Simulation summary

At the HSE06 level, Ti5Pt3Ni2Ge5 (C2, #5) (at 10 GPa) shows a distance from nickel to the furthest atom in its first coordination sphere of 2.429 Å and a relative change in volume ΔV/V_0 of -5.141 %.

According to PBEsol, distrontium stannate (P2_1/c, #14) (under uniaxial strain of -0.8% in the [010] direction) has a volume of 16.2 Å3/atom.

According to r2SCAN, a 2D sheet of vanadium oxymonochloride has an electron affinity χ of 5.55 eV.

According to r2SCAN, Ti2Si2MoC5 (P3m1, #156) (0% unlike-species pairs, P3m1 ordering) has a volume of 12.0 Å3/atom.

According to PET-OMat-S (machine-learned potential), Mn5Co (Amm2, #38) has a heat of formation of -0.03 eV/atom.

According to PET-OMat-S (machine-learned potential), BaCa2Al2Ga2 (R-3m, #166) has a bulk modulus B of 32 GPa.

At the PBEsol level, Ni2Cu7Sn3 (P3m1, #156) (at 10 GPa) shows a density of states within about 0.4 eV of the Fermi energy of 0.299 states/eV per atom.

At the r2SCAN+rVV10 level, InBi4Se7 (P-3m1, #164) (ε_biax = +2% in the (0001) plane) shows a volume of 28.8 Å3/atom.

At the TM level, γ''-NbNi3 (I4/mmm) shows a density of states within about 0.2 eV of the Fermi energy of 0.419 states/eV per atom and a mean Fermi speed of 4.000 10⁵ m/s.

According to optB88-vdW, HfFe4Co (F-43m, #216) has a net spin moment of 1.59 μB per atom.

According to PBEsol, TaV3O8 (R-3) has a lowest zone-centre optic mode frequency (negative when imaginary) of -207.2 cm^-1.

At the r2SCAN level, δ′-dititanium nitride (I4_1/amd, #141) (uniaxial ε_[001] = +2.4%, ε_⊥ = 0) shows a density of states within about 0.2 eV of the Fermi energy of 0.408 states/eV per atom, a ΔE vs. the undeformed cell of 6.447 meV per atom and a uniaxial tensile stress (negative in compression) of 7.125 GPa.

According to r2SCAN+rVV10, PdSnSe4 (P2_1/c, #14) has a volume of 23.8 Å3/atom.

According to PBEsol, Sn5S2Se2Te (R3m) (at 2 GPa) has an a of 4.157 Å, a unit-cell edge length c of 50.57 Å, a D_calc of 6.209 g/cm³, a mean NN distance of 2.910 Å, a distance from tin to the furthest atom in its first coordination sphere of 3.082 Å and a relative change in volume ΔV/V_0 of -3.304 %.

According to r2SCAN, Na4Al3Ge (Pmm2, #25) has a volume of 22.8 Å3/atom.

According to r2SCAN, RuCo2PtRh2Al6 (Pmm2, #25) has a density of states within about 0.4 eV of the Fermi energy of 0.325 states/eV per atom.